First-principles data

formula & symmetry & method & remark & formation enthalpy [eV atom⁻¹] \\
\hline
molybdenum nickel silicide (MoNi$_2$Si$_2$) & P4/mbm & HSE06 & doubtful: it includes the strain energy of another functional's geometry & -0.5 \\